Calculated properties

We ran LAK on MoSi2-type Ti2Pd (+1% uniaxial strain along [001]) and found that its density of states within about 0.2 eV of the Fermi level is 0.599 states/eV per atom and its mean Fermi velocity is 4.473 10⁵ m/s.